Computed values

crystal	symmetry	system	method	result
full-Heusler CrCo2Al	-	Fe_Cr, 1-in-8 replacement	DFT-PBEsol	lattice constant a 5.635 Å; mean distance from the doped site to its 8 nearest neighbours 2.442 Å; change in volume per atom -0.073 %
Y2ScAlN4	Cm, no. 8	-	DFT-PBE	lattice constant a 10.81 Å; lattice constant b 3.240 Å; lattice constant c 5.843 Å; density 5.000 g/cm³; mean distance to the nearest neighbour 2.155 Å; mean distance from Al to its 6 nearest neighbours 2.289 Å